Compound & Space group & Case & Theory & Remark & Result & experimental value \\
\hline
Nb6As5P & P-62m & - & WC & - & density of states within about 0.4 eV of the Fermi energy 0.321 states/eV per atom & - \\
S3 Zr1 & P2$_1$/m, No. 11 & - & r2SCAN+rVV10 & - & theoretical VBM–CBM gap 1.44 eV & optical gap 2.17 eV (monoclinic, single crystal, optical transmission) \\
Be1 Te1 & P4$_2$/mnm, No. 136 & at 1 gigapascals & HSE06 & - & theoretical VBM–CBM gap 2.57 eV & Be1 Te1 (F-43m) at ambient pressure: band gap 2.8 eV \\
Ga1 Hg3 Sr1 & I4mm, No. 107 & - & HSE06 & - & theoretical VBM–CBM gap 0.00 eV & - \\
F3 P1 S1 & Pmn2$_1$, No. 31 & - & rVV10 & - & m$_e$* 0.61 m₀ & - \\
Ag2 Cu1 Nb1 Te4 & P$\bar{4}$2m, No. 111 & - & PBEsol & - & single-crystal elastic constant C13 14.30 GPa; single-crystal elastic constant C33 55.25 GPa; single-crystal elastic constant C44 13.84 GPa; ν (Hill average) 0.267; longitudinal sound speed in the polycrystalline material 2.715 km s⁻¹; transverse wave speed c$_T$ in a polycrystalline solid 1.532 km s⁻¹ & - \\
C4 Si2 Ti1 V1 & P3m1, No. 156 & - & BLYP & doubtful: the average over energy may be far from the value at the Fermi level itself, and can even change the other way & density of states within about 0.2 eV of the Fermi energy 0.352 states/eV per atom & - \\
Co5NiAl2 & I4/mmm & - & optB88-vdW & - & total magnetic moment per atom 0.82 μ_B/atom & - \\
BiSbTe2I2 & Pm & - & HSE06+D3 & - & theoretical minimum direct band gap 1.537 eV & - \\
Cu2ZnCl4 & I-42m & - & HISS+SOC & - & softest optical mode frequency at q = 0 (negative if unstable) 55.83 1/cm & - \\
Mo1 Se6 Ta1 V2 & R3, No. 146 & at 5 gigapascals & PBEsol+DMFT & - & long-time d-shell moment in the paramagnet (maximum over sites) 2.607 μ_B; largest equal-time local magnetic moment of any d shell 2.902 μ_B & - \\
Cu5 Mg1 & Cmmm, No. 65 & - & r2SCAN & - & density of states within about 0.2 eV of the Fermi energy 0.296 states/eV per atom & - \\
Föppl-structure LiO & - & (0001) biaxial strain, ε$_∥$ = +1.6%, ε$_⊥$ = 0 & HSE06+BSE & - & lowest direct exciton binding energy 2.569 eV; E$_X$ (lowest bright state) 3.584 eV & - \\
Ca3 I3 P1 & Pmm2, No. 25 & - & TASK & - & m$_e$* 0.78 m₀ & - \\
Mo1 Ta2 Ti1 & F$\bar{4}$3m, No. 216 & - & LDA & - & average volume per atom 16.1 Å3/atom & - \\
Ge1 P4 Ru1 Sn3 & P1, No. 1 & - & PET-MAD-S 1.6 (machine-learned potential) & - & formation energy per atom -0.21 eV per atom & - \\
Al4 As4 Cd1 S1 & R3m, No. 160 & under biaxial strain of +0.5% in the (10$\bar{1}$0) plane & MVS & - & theoretical VBM–CBM gap 2.18 eV & - \\
Mg3Cd2HgS6 & P3m1 & - & LDA & doubtful: it includes the strain energy of another functional's geometry & formation energy per atom -1.02 eV per atom & - \\
Ag2Cd2I5Cl & Cm & - & PBEsol & doubtful: the cell and its end members may not have kept one structure & mixing enthalpy with respect to C2/m AgCdCl$_3$ and C2/m AgCdI$_3$ 0.061 meV atom⁻¹ & - \\
Hf2PdSi2 & Immm & - & LDA & - & density of states within about 0.2 eV of the Fermi energy 0.534 states/eV per atom & - \\
Ba1 Br1 Ca1 P1 & R$\bar{3}$m, No. 166 & - & PET-OMat-S (machine-learned potential) & doubtful: it relaxed to a cell whose proportions differ from the given one's by over 8% & single-crystal elastic constant C44 4.05 GPa; ν (Hill average) 0.264; longitudinal sound speed in the polycrystalline material 2.562 km s⁻¹; transverse wave speed c$_T$ in a polycrystalline solid 1.451 km s⁻¹; Debye temperature from elastic constants 144.8 K & - \\
Sn1 Ti3 & Pm$\bar{3}$m, No. 221 & - & r2SCAN & doubtful & avg. Fermi velocity v$_F$ 1.896 10⁵ m/s & - \\
In2AlGaSe4 & C2 & - & MACE-MPA-0 (machine-learned potential) & - & Debye temperature from elastic constants 144.6 K & - \\
Cd2PbS2Se & P1 & on the lattice of Cd2HgS2Se & HSE06 & - & mean distance to the closest neighbouring atom 2.653 angstrom; mean bond length between the Pb site and its 2 nearest neighbours 2.903 angstrom & - \\